Cs3O4Sb (Imm2) was studied in DFT-PBEsol, where its CBM effective mass equals 0.42 mₑ.

Al5NiRu4 (C2/m) was studied in SevenNet-l3i5 (machine-learned potential), where its V/N equals 13.3 A^3/atom.